Simulation summary

1L-InSe/1L-MoS2 / HSE06 with r2SCAN's spin-orbit shift / calculated band gap of MoS2 2.074 eV / calculated band gap of InSe 2.388 eV
β-(Al0.625Ga0.375)2O3–β-Ga2O3 heterointerface on a (010) β-Ga2O3 substrate / a dielectric-dependent hybrid with spin–orbit coupling / barrier height for electrons going from β-(Al0.625Ga0.375)2O3 to β-Ga2O3 -1.270 eV / calculated band gap of β-(Al0.625Ga0.375)2O3 6.367 eV / calculated band gap of β-Ga2O3 5.041 eV
ThNi2(10-11) (P6/mmm)/InS(100) (Pnnm) interface / r2SCAN+rVV10 with HSE06 band edges (remark: this method failed a lab check: a barrier's change between two metals on one substrate) / Schottky barrier height for electrons -0.09 eV / Schottky barrier height for holes 1.98 eV
CuTe(001) (Pmmn) deposited on NdCuS2(011) (P2_1/c) / r2SCAN+rVV10 / shortest interatomic distance across the interface 3.19 angstrom / dipole-induced potential shift at the interface -0.17 eV
GaAs0.5625Sb0.4375/CdS0.6875Se0.3125 on InP(110) / HSE06 with spin–orbit coupling (remark: this method failed a lab check: barrier for electrons) / barrier height for electrons going from GaAs0.5625Sb0.4375 to CdS0.6875Se0.3125 -0.370 eV
InI(010) (Cmcm) grown on MgTa2O6(100) (P4_2/mnm) / r2SCAN+rVV10 with HSE06 band edges / barrier height for holes going from InI to MgTa2O6 4.37 eV / barrier height for electrons going from MgTa2O6 to InI 1.34 eV
I4/m Nb4N5(001) on F-43m InSb(110) / r2SCAN+rVV10 with HSE06 band edges (remark: this method failed a lab check: a barrier's change between two metals on one substrate) / Schottky barrier height for electrons -0.27 eV / Schottky barrier height for holes 0.35 eV
Sr0.5Pb0.5ZrO3–BaSn0.5Ti0.5O3 heterointerface on a (001) PbZrO3 substrate / a dielectric-dependent hybrid with spin–orbit coupling (remark: this method failed a lab check: barrier for electrons) / barrier height for electrons going from Sr0.5Pb0.5ZrO3 to BaSn0.5Ti0.5O3 -0.603 eV
AuSn(10-10) (P6_3/mmc) deposited on La2SiO5(010) (P2_1/c) / r2SCAN+rVV10 (remark: this method failed a lab check: work of separation) / W_sep 0.67 J/m2
HfO2(111) (Fm-3m) deposited on 1L-MoTe2 / r2SCAN+rVV10 (remark: it rests on a soft mode; an idealized interface; this method failed its lab check) / ion-relaxed inverse interfacial capacitance Ci⁻¹ 4.9 m²/F / extra SiO₂-equivalent thickness with electronic and lattice screening 1.7 angstrom
LuRh2(110) (Fd-3m) deposited on La2Hf2O7(110) (Fd-3m) / r2SCAN+rVV10 / shortest interatomic distance across the interface 2.10 angstrom / dipole-induced potential shift at the interface 1.20 eV
MgS–Zn0.8125Mg0.1875S0.1875Se0.8125 heterointerface on a (001) GaAs substrate / HSE06 with spin–orbit coupling / barrier height for electrons going from MgS to Zn0.8125Mg0.1875S0.1875Se0.8125 -0.489 eV / barrier height for holes going from MgS to Zn0.8125Mg0.1875S0.1875Se0.8125 -1.432 eV / calculated band gap of MgS 4.534 eV / calculated band gap of Zn0.8125Mg0.1875S0.1875Se0.8125 2.613 eV
Zr3AlN(001) (Cmcm)/PbTiO3(100) (P4mm) interface / r2SCAN+rVV10 with HSE06 band edges (remark: this method failed a lab check: a barrier's change between two metals on one substrate) / Schottky barrier height for electrons 0.32 eV / Schottky barrier height for holes 2.53 eV
HgCdTe2(100) (P-4m2) [zincblende (110)] deposited on CuI(10-10) (P6_3mc) / r2SCAN+rVV10 / W_sep 0.11 J/m2 / shortest interatomic distance across the interface 2.58 angstrom / dipole-induced potential shift at the interface -0.41 eV
Y2MoO6(010) (C2/c) grown on MgI2(0001) (P-3m1) / r2SCAN+rVV10 with HSE06 band edges / barrier height for holes going from Y2MoO6 to MgI2 -0.96 eV / barrier height for electrons going from MgI2 to Y2MoO6 -1.76 eV
SrZrN2(10-14) (R-3m) grown on GdAlO3(100) (Pnma) / r2SCAN+rVV10 with HSE06 band edges (remark: 4f levels left out) / barrier height for holes going from SrZrN2 to GdAlO3 2.76 eV / barrier height for electrons going from GdAlO3 to SrZrN2 -2.93 eV
Er on Ga2AsP(110) / r2SCAN with HSE06 band edges (remark: this method failed a lab check: a barrier's change between two contacts on one III–V crystal; this method failed a lab check: a barrier's change between two nitrides or other such compounds on Si or Ge; 4f levels left out) / Schottky barrier height for electrons 0.77 eV / Schottky barrier height for holes 1.03 eV
InGaP (In content 18.75%)–Al0.4375Ga0.5625As0.1875P0.8125 heterointerface on a (001) Al0.125Ga0.875P substrate / HSE06 with spin–orbit coupling / barrier height for electrons going from In0.1875Ga0.8125P to Al0.4375Ga0.5625As0.1875P0.8125 -0.209 eV / barrier height for holes going from In0.1875Ga0.8125P to Al0.4375Ga0.5625As0.1875P0.8125 0.177 eV / calculated band gap of In0.1875Ga0.8125P 2.082 eV / calculated band gap of Al0.4375Ga0.5625As0.1875P0.8125 2.050 eV
TmTl(100) (Pm-3m)/ZnAl2O4(100) (Fd-3m) interface / r2SCAN+rVV10 with HSE06 band edges (remark: this method failed a lab check: a barrier's change between two metals on one substrate; 4f levels left out) / Schottky barrier height for electrons 1.93 eV / Schottky barrier height for holes 4.11 eV
Sc(0001)/NiSi(111) / r2SCAN+rVV10 (remark: this method failed its lab check) / W_sep 4.03 J/m2 / metal–substrate work of adhesion Wa (not exceeding 2σ_metal) 3.00 J/m2 / contact angle θ 0 deg
Si(110)–Pt3In interface / r2SCAN with HSE06 band edges (remark: this method failed its lab check) / Schottky barrier height for electrons 0.57 eV / Schottky barrier height for holes 0.55 eV
interfacial In occupying the Si site in the C54-TiSi2(111)/Si(001) contact, 1.12 x 10^14 cm^-2 / hybrid DFT (HSE06) (remark: a nearly equal site gives another shift; an idealized interface; the same calculation in r2SCAN failed its lab check) / energy of segregation from the silicon interior to the interface -1.33 eV / segregation energy E_seg referenced to C54-TiSi2 bulk (negative = favors interface) -1.67 eV / impurity energy in bulk C54 TiSi2 referenced to bulk Si 0.34 eV / electron Schottky barrier height shift, doped minus undoped 0.14 eV
HfO2(010) (Pbca) grown on Ge2Sb2Te5(0001) (P-3m1) / r2SCAN+rVV10 with HSE06 band edges / barrier height for holes going from HfO2 to Ge2Sb2Te5 -3.45 eV / barrier height for electrons going from Ge2Sb2Te5 to HfO2 2.23 eV
CuZn(110)/CoSi2(111) / r2SCAN+rVV10 / W_sep 2.81 J/m2 / metal–substrate work of adhesion Wa (not exceeding 2σ_metal) 2.81 J/m2 / contact angle θ 42 deg / vertical distance across the interface 1.87 angstrom